DFT results

(10-11)-oriented Ti7Sn4 surface (R-3m), 14.3-Å-thick slab
functional: PBEsol
density of states N(E) averaged over approximately E_F ± 0.2 eV: 1.047 states/eV per atom

(100)-oriented Ca3Ag2 surface (P4/mbm), 12.0-Å-thick slab
functional: r2SCAN
density of states N(E) averaged over approximately E_F ± 0.2 eV: 0.647 states/eV per atom

(11-20)-oriented Ru3CuAl2 surface (P-3m1), 6.3-Å-thick slab
functional: WC
density of states N(E) averaged over approximately E_F ± 0.2 eV: 1.255 states/eV per atom

(110)-oriented Pt5Pd3 surface (P4/mmm), 9.8-Å-thick slab
functional: HSEsol
density of states N(E) averaged over approximately E_F ± 0.2 eV: 0.994 states/eV per atom